Simulation summary

When a single CO2 molecule on a pristine freestanding hexagonal SiO2 bilayer (permeation TS) is calculated with r²SCAN+rVV10, the adsorbate harmonic frequency with the sheet frozen (7th highest mode) is 137 cm^-1, the adsorbate harmonic frequency with the sheet frozen (8th highest mode) is 121 cm^-1 and the magnitude of the imaginary frequency along the path for a fixed sheet is 109 cm^-1.
We ran r²SCAN+rVV10 on one CH4 molecule on free-standing monolayer h-BN with a ten-atom hole (two fused rings) whose 8 rim atoms each carry one H (transition state for passage through the defect, whose two faces differ after relaxation, one taken as the upper) and found that its adsorbate harmonic frequency with the sheet frozen (13th highest mode) is 128 cm^-1 and its magnitude of the imaginary frequency along the path for a fixed sheet is 123 cm^-1.
When one CO molecule on free-standing graphene with a ten-atom hole (two fused rings) whose 8 rim atoms each carry one H (at the transition state for passing through) is calculated with r²SCAN+rVV10, the highest harmonic vibrational frequency of the guest (sheet fixed) is 2163 cm^-1, the harmonic frequency of the adsorbate's 2nd highest mode (frozen substrate) is 158 cm^-1 and the 3rd highest harmonic normal-mode frequency of the guest with all host atoms frozen is 132 cm^-1.